Computed values

Task: estimate the a learned potential, on a structure that the potential relaxed and DFT didn't result for ZnTc4W2Hf3 in P4/mmm.
Answer: mean atomic volume of the structure optimised with a machine-learned potential and not with DFT 16.37 A^3/atom, E_f (MLIP energy and geometry, not DFT-relaxed) -0.291 eV/atom and MLP-predicted formation energy with respect to competing phases for a structure relaxed by the MLP only, without DFT 48 meV atom⁻¹

Task: estimate the a learned potential, on a structure that the potential relaxed and DFT didn't result for Pd3Si2S6 in R-3m.
Answer: mean atomic volume of the structure optimised with a machine-learned potential and not with DFT 25.73 A^3/atom, E_f (MLIP energy and geometry, not DFT-relaxed) -0.467 eV/atom and MLP-predicted formation energy with respect to competing phases for a structure relaxed by the MLP only, without DFT 163 meV atom⁻¹

Task: estimate the a learned potential, on a structure that the potential relaxed and DFT didn't result for Sn4Sc3B in Immm.
Answer: mean atomic volume of the structure optimised with a machine-learned potential and not with DFT 20.60 A^3/atom, E_f (MLIP energy and geometry, not DFT-relaxed) -0.499 eV/atom and MLP-predicted formation energy with respect to competing phases for a structure relaxed by the MLP only, without DFT 140 meV atom⁻¹

Task: estimate the a learned potential, on a structure that the potential relaxed and DFT didn't result for HfGaSbO6 in Pna2_1.
Answer: mean atomic volume of the structure optimised with a machine-learned potential and not with DFT 11.11 A^3/atom, E_f (MLIP energy and geometry, not DFT-relaxed) -2.302 eV/atom and MLP-predicted formation energy with respect to competing phases for a structure relaxed by the MLP only, without DFT 293 meV atom⁻¹

Task: estimate the a learned potential, on a structure that the potential relaxed and DFT didn't result for V2BeH6 in Immm.
Answer: mean atomic volume of the structure optimised with a machine-learned potential and not with DFT 5.80 A^3/atom, E_f (MLIP energy and geometry, not DFT-relaxed) -0.007 eV/atom and MLP-predicted formation energy with respect to competing phases for a structure relaxed by the MLP only, without DFT 174 meV atom⁻¹

Task: estimate the a learned potential, on a structure that the potential relaxed and DFT didn't result for Al4RhYLaSi2 in I4mm.
Answer: mean atomic volume of the structure optimised with a machine-learned potential and not with DFT 19.28 A^3/atom, E_f (MLIP energy and geometry, not DFT-relaxed) -0.746 eV/atom and MLP-predicted formation energy with respect to competing phases for a structure relaxed by the MLP only, without DFT 31 meV atom⁻¹

Q: What does a learned potential, on a structure that the potential relaxed and DFT didn't give for YSbSe4 in I41/a?
A: The mean atomic volume of the structure optimised with a machine-learned potential and not with DFT is 25.81 A^3/atom, the E_f (MLIP energy and geometry, not DFT-relaxed) is -0.874 eV/atom and the MLP-predicted formation energy with respect to competing phases for a structure relaxed by the MLP only, without DFT is 177 meV atom⁻¹.

Task: estimate the a learned potential, on a structure that the potential relaxed and DFT didn't result for PtO2H2 in P2_1/c.
Answer: mean atomic volume of the structure optimised with a machine-learned potential and not with DFT 9.34 A^3/atom, E_f (MLIP energy and geometry, not DFT-relaxed) -0.748 eV/atom and MLP-predicted formation energy with respect to competing phases for a structure relaxed by the MLP only, without DFT 100 meV atom⁻¹
In experiments on PtO2H2 (phase not stated), the formation enthalpy is -87.2 kcal/mol (298 K).